Compound & Symmetry & Method & Result \\
\hline
Zn$_{2}$SiO$_{5}$ & #44 & r2SCAN meta-GGA & elastic constant (C11) 140 GPa; elastic constant (C12) 99.8 GPa; elastic constant (C13) 64.4 GPa; elastic constant (C22) 198 GPa; elastic constant (C23) 64.3 GPa; elastic constant (C33) 132 GPa \\
Sb$_{2}$Se$_{2}$S & #166 & r²SCAN+rVV10 & gap slope with pressure -154 meV/GPa; calculated gap slope with log volume 4.89 eV; calculated least direct gap slope with log volume 4.89 eV; hydrostatic bulk modulus 31.7 GPa \\
Al$_{4}$Co$_{5}$V & #123 & r2SCAN meta-GGA & mean Bader charge (V) 0.99 e; mean Bader charge (Co) -1.76 e; mean Bader charge (Al) 1.95 e \\
TlPH$_{2}$Se$_{2}$ & #12 & r²SCAN+rVV10 & hole density of states mass 2.9 m_e; effective density of valence states at 300 K 1.2e+20 per cm³; distance to the next valence band 0.06 eV \\
MnCaF$_{4}$ & #15 & r²SCAN+SOC & magnetic anisotropy constant 0.025 MJ/m³; magnetic anisotropy energy 0.012 meV per magnetic atom; spin magnetisation 0.74 T \\
C$_{19}$H$_{12}$BrN$_{3}$O$_{2}$ & #2 & HSE06 hybrid DFT & calculated band gap 2.2 eV \\
Ca3Cr2O7 & Cmc21 & r²SCAN+U & bulk modulus 165 GPa \\
MoTa$_{2}$Te$_{6}$ & #8 & r²SCAN+rVV10 & field gradient Vzz (Ta) -19.5 ×10²¹ V/m²; field gradient's asymmetry (Ta) 0.02; quadrupole coupling size (Ta) 1498 MHz; highest NQR line (Ta) 321 MHz; field gradient Vzz (Mo) -7.75 ×10²¹ V/m²; field gradient's asymmetry (Mo) 0.07 \\